Simulation summary

rev-vdW-DF2 run on Pb7HgI16 (space group C2/m, no. 12) finished: theoretical energy gap = 1.44 eV
HSE06 run on ZnBeTe2 (space group Pmc2_1, no. 26) finished: theoretical energy gap = 2.44 eV
DD-RSH-CAM with spin-orbit coupling run on CdI2-type magnesium iodide finished: theoretical energy gap = 5.08 eV
HSE06 run on multilayer Ti2CO2 MXene finished: theoretical energy gap = 0.80 eV
r2SCAN run on Ba3Pd8 (space group R3m) finished: theoretical energy gap = 0.00 eV
HSE06 run on ordered CsI0.5Cl0.5 (space group I4/mmm, no. 139) finished: theoretical energy gap = 5.63 eV
HSE06 run on Al4CO4 (aluminum tetraoxycarbide) (space group Cmc2_1, no. 36) finished: theoretical energy gap = 5.18 eV
r2SCAN run on Tb5Ni2In (space group I4/mcm, no. 140) (remark: 4f levels left out) finished: theoretical energy gap = 0.00 eV
r²SCAN+rVV10 run on PbFCl-type CaHCl (space group P4/nmm) finished: theoretical energy gap = 4.19 eV
HSE06 run on Y2Se3 (space group Fddd) finished: theoretical energy gap = 2.07 eV
PBE run on Pt2Be (space group I4/mmm) finished: theoretical energy gap = 0.00 eV
r²SCAN+rVV10 run on LiNiN (space group Pmma, no. 51) finished: theoretical energy gap = 0.00 eV
r2SCAN run on Co2Ni3Al4 (space group Cmmm, no. 65) finished: theoretical energy gap = 0.00 eV
r²SCAN+rVV10 run on CdI2-type vanadium(II) chloride finished: theoretical energy gap = 2.51 eV
PBE run on Au2Be (space group I4/mmm, no. 139) finished: theoretical energy gap = 0.00 eV
r2SCAN run on Pd3TlH (space group Pm-3m, no. 221) finished: theoretical energy gap = 0.00 eV